Computed values

r2SCAN+rVV10 gives an unsupported 5-cation-layer Hf0.5Zr0.5O2 (101) slab cleaved from the tetragonal P42/nmc phase (indexed with a = 3.6 Å, b = 3.6 Å, c = 5.2 Å, alternating Hf/Zr layers, coverage of 4 HF per 45 Å² surface cell on each side) (remark: the same calculation in HSE06 missed its lab check; it may have no barrier to the lower form; sensitive to the arrangement of H; only metastable; the k-mesh can miss a band edge) a bulk-based ionization potential (IP) of the surface with higher E_vac of 7.32 eV and an E_vac − E_VBM(bulk) on the side with the lower vacuum level of 7.29 eV. PW6B95-D3(BJ)//ωB97X-D3(BJ) predicts that the bimolecular oxidative-addition reaction between IrH(CO)3(g) and NH3(g) producing IrH2(NH2)(CO)3(g) (remark: the same calculation in ωB97M-V missed its lab check on transition metals' reaction enthalpies) has a ΔH_rxn at 298 K of 36.9 kJ mol⁻¹. r2SCAN on HSE06 geometries gives Cl on a lattice site in cubic diamond (C) (charge +1, spin 1, about C2v symmetry, nucleus: Cl with 4 C at 1.69 to 2.03 Å, part of the defect, 2.03 Å from the atom with the most spin) a Voronoi spin population of the atom of 0.289 electrons. transition-state theory on HSE06-D3(BJ)//r2SCAN+rVV10 predicts that the reaction Ru(PhEt)(Et-chd·H)* + H2 → RuH(PhEt)(Et-chd·H)* + H* (with that H on an atom that held the fragment) on amorphous SiO2 with 4.1 OH sites per square nanometer on which Ru(PhEt)(Et-chd) has chemisorbed by Ru-O bond formation and H transfer from surface O-H to the Et-chd ligand (cell footprint 1.45 nm², gas pressure set to 10 Pa) (remark: not checked against measurements; a lower path may exist; one patch of a glass that a learned potential made; other bonds change too; the precursor's own reaction is doubtful; the saddle may be that of another motion; the slab has a lower form; with estimated vibrations) has a log10 of the rate constant from the adsorbed state in s⁻¹ at 250 °C of 5.8. r2SCAN+rVV10 gives Te-doped t-HfO2 (P42/nmc, 12.5% Te on cation sites) (no applied stress, one SQS realization with cell contents Hf28Te4O64) (remark: the tetragonal cell is distorted, and is tetragonal only on average) a crystal volume per cation-sublattice site of 34.44 Å³. vdW-DF2 predicts that bis(1-dimethylamino-2-methyl-2-propoxo)nickel adsorbed on bare Cu(111) (0.67 intact molecules per nm²) (remark: the same calculation in r2SCAN+rVV10 missed its lab check; partly dissociated, with a bond stretched by over 18%) has a ΔE_ads (negative means binding) of -0.78 eV. LAK on r2SCAN geometries predicts that an O atom (bonded to 1 In, 1 Ga and 1 Zn; 2.58 Å from the defect) at interstitial H (charge -1; as a hydroxyl; nearest metals Ga at 2.2 Å, Ga at 2.3 Å, Ga at 2.6 Å, Zn at 2.7 Å and Ga at 2.8 Å) in amorphous InGaZnO4 (cooled at 270 K/ps) (remark: such values missed their lab check; a learned potential made the glass; metals trap two of the electrons, and in HSE06 such forms are almost never as stable as charge +1; includes a lasting rearrangement of the glass) has an electric quadrupole coupling constant C_Q of the O-17 nucleus of 3.93 MHz. transition-state theory on HSE06-D3(BJ)//r2SCAN+rVV10 predicts that the reaction O-H* + Ru(EtCp)2 → O-Ru(EtCp)* + EtCpH (Ru(EtCp)2 = bis(ethylcyclopentadienyl)ruthenium) on amorphous Ta2O5 with 4.7 OH per nm² (1.27 nm² cell, gas at 10 Pa) (remark: r2SCAN+rVV10 missed its lab check on sticking probabilities; one patch of a glass that a learned potential made; the slab has a lower form) has a log10 of the net rate per site in s⁻¹ at 150 °C, ignoring competing reactions of -9.5, a log10 of the net rate per site in s⁻¹ at 250 °C, ignoring competing reactions of -4.9, a log10 of the net rate per site in s⁻¹ at 350 °C, ignoring competing reactions of -3.6 and a log10 of the net rate per site in s⁻¹ at 450 °C, ignoring competing reactions of -3.4.